## hydroxylated monoclinic HfO<sub>2</sub> (-111) facet with 2.3 terminal OH and 2.3 μ-OH groups per nm², surface Hf atom (bonded to 7 O; 1.8 Å below the adsorbate-free surface's top heavy atom) beside reacted SiMe3(OMe) (split into C3H9Si (on O) and CH3O (on Hf)), surface coverage 0.76 nm⁻²
r²SCAN ΔSCF on r²SCAN+rVV10 geometries results
remark: its lab check passed, but had no case like this; its calibration, in a metal, may not carry over; other products may be lower; less sure for a transition metal in a compound
Hf 4f7/2 XPS binding energy referred to the vacuum level of the surface before adsorption and calibrated to a single measured peak: 21.50 eV